Computed values

compound	space group	case	theory	remark	valence band maximum below the vacuum level [eV]	measured
Ca6HfO8	Fm-3m	(100) surface, ending in Ca2HfO4 over O, from the bulk band edges	r2SCAN	-	5.1	-
galena (lead sulphide)	Fm-3m	(111) surface plane, a half layer of Pb termination above S, from the bulk band edges	HSE06	-	3.9	PbS (Fm-3m): ionisation energy 5 eV (photoemission threshold)
BaIn2P2	P21/m	(10-1) surface, ending in In over 2 P, from the bulk band edges	r²SCAN+rVV10	-	3.7	-
AlHg<sub>2</sub>AgTe<sub>4</sub>(110) slab	I-42m	a half layer of Hg termination above Te, from the bulk band edges	r²SCAN+rVV10	-	5.2	-
C<sub>10</sub>H<sub>14</sub>N<sub>2</sub>O<sub>8</sub>P<sub>2</sub>Zn<sub>2</sub>(10-2) slab	P2<sub>1</sub>/c	H termination above O, PO (out of CPO), Zn (out of ZnH) and 2 O, from the bulk band edges	r²SCAN+rVV10	-	7.5	-
CuC<sub>4</sub>ONH<sub>7</sub>Cl(010) slab	C2/m	2 H termination above Cl, from the bulk band edges	r²SCAN+rVV10	-	5.6	-
ZnCdGe<sub>2</sub>As<sub>4</sub>(110) slab	I-4	As termination above ZnGe, from the bulk band edges	r2SCAN	-	5.1	-
Ge2TeS	P21/m	(10-1) surface, ending in Te over Ge, from the bulk band edges	r2SCAN	-	4.6	-
RbY(SeO3)Cl2	P-1	(010) surface, ending in O over Cl, from the bulk band edges	r2SCAN	-	7.2	-
In<sub>3</sub>Rb<sub>2</sub>(110) slab	I4/mmm	a half layer of Rb termination above In, from the bulk band edges	HSE06	-	2.7	-
orthorhombic germanium(IV) sulfide(100) slab	Fdd2	a half layer of Ge termination above S, from the bulk band edges	r²SCAN+rVV10	-	6.8	-
C5H10N7NaO2	P-1	(011) surface, ending in 2 H over HO, from the bulk band edges	HSE06	-	7.2	-
Fe<sub>7</sub>Ca<sub>2</sub>O<sub>11</sub>(110) slab	C2/m	O termination above Ca, from the bulk band edges	HSE06	-	3.5	-
SnCdAg<sub>2</sub>SeS<sub>3</sub>(11-2) slab	Cm	Ag termination above S, from the bulk band edges	r²SCAN+rVV10	-	5.8	-
MgHgSi2As4	I-4	(001) surface, ending in half a plane of HgSi over 2 As, from the bulk band edges	r2SCAN	-	5.2	-
ZrAl<sub>2</sub>Er<sub>2</sub>Ba<sub>5</sub>O<sub>13</sub>(0001) slab	P6<sub>3</sub>/mmc	BaO termination above Al, from the bulk band edges	HSE06	4f levels left out	5.9	-
SrMn<sub>2</sub>P<sub>2</sub>O<sub>8</sub>(100) slab	P-1	SrMn termination above O, O, O, O and MnPO<sub>3</sub>, from the bulk band edges	r²SCAN+U	-	6.0	-
AgCuHgSiSe4	I-4	(101) surface, ending in half a plane of Hg over Se, from the bulk band edges	HSE06	-	5.6	-
farringtonite tribasic magnesium phosphate(011) slab	P2<sub>1</sub>/c	O termination above Mg, O, P and O, from the bulk band edges	r2SCAN	-	8.3	-
Mo2Se3S	P-6m2	(0001) surface, ending in Se over Mo, Se, Se, Mo, Se and S, from the bulk band edges	HSE06	-	5.5	-
chromium antimony triselenide(101) slab	Pnma	Sb termination above a half layer of Se and Se, from the bulk band edges	r²SCAN+rVV10	-	4.2	-
PtNd<sub>2</sub>BaO<sub>5</sub>(100) slab	P4/mbm	Nd termination above 2 O, from the bulk band edges	HSE06	The ionisation energy lies outside the usual range, so it may be wrong; 4f levels left out	1.9	-
Cu<sub>4</sub>P<sub>3</sub>Se<sub>4</sub>(101) slab	P-1	CuSe termination above P, from the bulk band edges	HSE06	-	5.6	-
SrBiO3	R3	(11-20) surface, ending in O over 2 O, from the bulk band edges	r2SCAN	-	5.3	-
PbFCl-type NdSF(101) slab	-	S termination above F, from the bulk band edges	HSE06	4f levels left out	6.6	-
Cu2InGaTe4	I-4	(101) surface, ending in Te over Ga, from the bulk band edges	r²SCAN+rVV10	-	4.9	-
RhBa<sub>4</sub>O<sub>6</sub>(10-11) slab	R-3c	a half layer of Ba termination above O, from the bulk band edges	HSE06	The ionisation energy lies outside the usual range, so it may be wrong	2.5	-
Re<sub>3</sub>MgLa<sub>5</sub>O<sub>16</sub>(001) slab	P-1	a half layer of La termination above O, from the bulk band edges	r2SCAN	-	4.2	-
GaScO<sub>3</sub>(110) slab	C2/c	O termination above Sc, from the bulk band edges	r2SCAN	-	7.0	-
AlFeF<sub>6</sub>(01-12) slab	R-3	F termination above 2 F, from the bulk band edges	r²SCAN+U	-	11.7	-
Nb<sub>4</sub>Sr<sub>5</sub>O<sub>15</sub>(01-11) slab	P-3c1	SrO<sub>2</sub> (out of SrO<sub>3</sub>) termination above SrO, O (out of SrO<sub>3</sub>) and O, from the bulk band edges	r2SCAN	-	5.3	-
Bi<sub>3</sub>O<sub>2</sub>S<sub>3</sub>(001) slab	I4/mmm	S termination above Bi, from the bulk band edges	r²SCAN+rVV10	-	4.7	-